We ran r²SCAN+rVV10 on a free-standing Hf₀.₅Zr₀.₅O₂ slab (parent phase: tetragonal P42/nmc, orientation: (101), cation layers: 6) (indices on the 3.6×3.6×5.2 Å cell, Hf/Zr in alternate planes, no passivation, 1 Be_Hf and 1 V_O per 45 Å² supercell, dopants directly beneath the surface cation layer) (remark: not checked against measurements; the doped film is only metastable) and found that its dopant solution energy per Be atom, wurtzite BeO consumed and monoclinic HfO₂ released is 1.613 eV per Be and its doping-induced shift of the dopant-side vacuum level relative to the far-side vacuum level is -0.87 eV.